DFT results

DFT-PBEsol predicts that ScNbO4 (Pnc2) has a GH of 65.88 GPa, a Young's modulus (Voigt–Reuss–Hill average) of 174.4 GPa, a VRH Poisson's ratio of 0.324, a longitudinal wave velocity of the polycrystalline aggregate of 7.224 km/s and an aggregate shear-wave velocity VS of 3.689 km/s.
DFT-PBEsol predicts that Sn (Cmcm, No. 63) has a lowest Γ-point phonon frequency excluding acoustic modes (imaginary reported as negative) of 17.22 cm⁻¹, a lattice thermal conductivity (κxx + κyy + κzz)/3 at 300 K of 5.208 W m-1 K-1 and a direction-averaged lattice contribution to the thermal conductivity at 300 K with every element isotopically pure of 5.310 W m-1 K-1. In experiments on Sn (tetragonal, I41/amd), the thermal conductivity is 0.64 W/(cm K), or 64 W/(m K) (298 K).
PET-MAD-S 1.6 (machine-learned potential) predicts that CsH2N (P21/m) has a cell volume per atom of 17.6 Å3/atom.
DFT (r2SCAN) gives PtGeSi (P4/nmm, No. 129) a ρ × λ parallel to the c axis of 11.65 10⁻¹⁶ Ω m².